DFT results

Within PBE+D3(BJ), a neutral Te vacancy in InGaSeTe (R3m) (under +1% of biaxial strain in the (0001) plane (on the ordered crystal's own axes), 28-atom cell) is found to have an avg. 1NN radial relaxation around the defect (+ outward, − inward) of -0.405 Å and a maximum displacement of a host atom from its unrelaxed position of 0.485 Å.